DFT results

We ran PBEsol on tetragonal BaZnAsF(100) surface (space group P4/nmm) (thickness t = 6.3 Å) and found that its ⟨dNN⟩ is 2.496 Å, its film thickness (nucleus to nucleus) is 4.539 Å and its shortest interatomic distance d_min is 2.411 Å.

We ran PET-OMAD-S (machine-learned potential) on a neutral Te vacancy (site 6 of 7) in GeBiSb3Te7 (space group P3m1) (36-atom cell, from the pure elements) (remark: doubtful: it includes the strain energy of another functional's geometry) and found that its formation enthalpy is 1.71 eV.

When cubic K8SeS3 (space group Pm-3m) is calculated with PET-OMat-S+D3(BJ) (machine-learned potential), the compression modulus is 19 GPa.

When the V(Li)[0] defect in hexagonal LiHg3 (space group P6_3/mmc) (Hg-rich chemical potentials, 24 atoms per supercell, biaxial ε∥ = +1.2% in (0001)) is calculated with r2SCAN, the formation enthalpy is 0.19 eV.

We ran HSE06@PBE on a sheet of Nb2O5 (space group P21/m) (2 layers) and found that its calculated direct gap Eg,dir is 4.885 eV. In experiments on bulk Nb2O5 (orthorhombic, Pbam), the band gap is 3.5 eV.

We ran vdW-DF-cx on the (001) surface of B20 NiSi (space group P213) (4.5 Å film) and found that its mean density of states in a window of roughly ±0.2 eV centred on EF is 0.405 states/eV per atom.

When rhombohedral Al2CS (space group R3m) is calculated with r2SCAN, the me* is 0.33 m_0.

When Sc2S2Se (space group I-4m2) is calculated with r2SCAN, the volume per atom is 24.3 Å³ per atom.

We ran MACE-MPA-0 (machine-learned potential) on trigonal RuCoNi (space group P3m1) (remark: without LO-TO splitting) and found that its highest phonon wavenumber at q = 0 (without LO–TO splitting) is 240 1/cm.

When Sr2Ca2SiGe (space group Pmn21) is calculated with PET-MAD-S 1.6 (machine-learned potential), the ΔHf is -0.65 eV/atom.

We ran LDA on monoclinic TaWMoP3 (space group Pm) and found that its unit-cell edge length a is 3.226 Å, its b-axis lattice constant is 3.204 Å, its c lattice constant is 8.558 Å, its crystallographic density Dx is 10.58 g cm⁻³, its ⟨dNN⟩ is 2.452 Å and its mean P–neighbor distance (6 nearest neighbors) is 2.459 Å.

When the Sb(Te) defect (site 3 of 3) in trigonal WMoSeTe3 (space group P3m1) (1/12 substitution) is calculated with rev-vdW-DF2, the unit-cell edge length a is 3.468 Å, the c lattice constant is 13.78 Å and the lattice volume change on a per-atom basis is -0.682 %.

We ran PBEsol on monoclinic CuGaSSe(010) surface (space group Cc) (thickness t = 7.7 Å) and found that its conduction band minimum below the vacuum level is 4.05 eV.

When the (110) surface of bcc Fe (space group Im-3m) (9.9 Å film) is calculated with PBE, the magnetic moment per atom is 2.28 μB/atom.

We ran PBE+D3(BJ) on the Sn(Ga) defect (site 3 of 4) in trigonal Ga4TeSe2S (space group P3m1) (1/16 substitution) and found that its calculated largest spacing between adjacent energy levels near the Fermi level is 0.269 eV and its calculated HOMO-LUMO gap is 0.000 eV.

When the (001) surface of PdPtTe2 (space group C2/m) (13.6 Å film) is calculated with PBEsol, the mean density of states in a window of roughly ±0.2 eV centred on EF is 0.635 states/eV per atom.

We ran PBEsol on a (0001) film of Ni (about 10 Å thick, with Cu for the outermost Ni) and found that its ⟨dNN⟩ is 2.447 Å, its height difference Δz between the highest and lowest atoms is 8.106 Å and its distance from a substituent to the closest unsubstituted atom of the slab is 2.492 Å.

We ran PBEsol on trigonal MgCd2O3(10-10) surface (space group P-3m1) (thickness t = 11.2 Å) and found that its surface energy per unit area is 2.18 J/m^2.

When the (11-20) surface of HfSiC2 (space group R3m) (9.9 Å film) is calculated with HSE06@PBE, the calculated band gap Eg is 1.49 eV.

We ran HSE06@PBE on the V(Ge)[0] defect (4-fold site) in gamma-trigermanium tetranitride (space group Fd-3m) (cell size N_atoms = 28) and found that its calculated largest spacing between adjacent energy levels near the Fermi level is 1.440 eV and its calculated HOMO-LUMO gap is 1.155 eV.

We ran PBEsol on a (10-10) film of Sr (about 11 Å thick, with Ba for the outermost Sr) and found that its ⟨dNN⟩ is 4.137 Å, its height difference Δz between the highest and lowest atoms is 8.816 Å and its distance from a substituent to the closest unsubstituted atom of the slab is 4.250 Å.

We ran PBE on Sc2InN3 (space group P-3m1) and found that its unit-cell edge length a is 3.251 Å and its c lattice constant is 7.860 Å.

When trigonal tellurium(0001) surface (thickness t = 7.9 Å) is calculated with PBEsol, the workfunction is 4.96 eV. Experimentally, Te (P3121) has a work function of 4.7 eV (contact potential).

We ran SCAN on rhombohedral ScBiAl2O6 (space group R3) and found that its me* is 0.61 m_0.